formula; symmetry; case; functional; remark; formation energy [eV]
Ca₆NbO₈; Fm3̄m, no. 225; neutral missing Ca atom, 30-atom simulation cell, with respect to the elemental phases; DFT (r2SCAN); -; 1.12
Zr₂PtPdGa₂; P6̄m2, no. 187; neutral missing Zr atom, 36-atom simulation cell, with respect to the elemental phases; DFT (r2SCAN); doubtful; 2.23
Ti2NiZn5; I4/mmm; neutral Ni-on-Ti antisite, 32-atom cell, from the pure elements; DFT (PBEsol); -; 0.46
BaMn2Sn2; I4/mmm; neutral Ba vacancy, 25-atom cell, from the pure elements; PET-OMat-S (machine-learned potential); -; 3.06
WAlN2; P3m1; neutral W-on-Al antisite (site 1 of 2), 32-atom cell, from the pure elements; hybrid DFT (HSE06); doubtful: it includes the strain energy of another functional's geometry; 2.52
Zr₂Cu₂GeSiSb₂; P4̄m2, no. 115; neutral missing Si atom, 32-atom simulation cell, with respect to the elemental phases; hybrid DFT (HSE06); doubtful: it includes the strain energy of another functional's geometry; 1.72
RhPtAl2; Cmmm; neutral Al vacancy, 32-atom cell, from the pure elements; PET-MAD-S 1.6 (machine-learned potential); -; 1.81
GaAl₄P₄As; Cm, no. 8; neutral missing P atom (site 1 of 4), 30-atom simulation cell, with respect to the elemental phases; SevenNet-0 (machine-learned potential); -; 3.75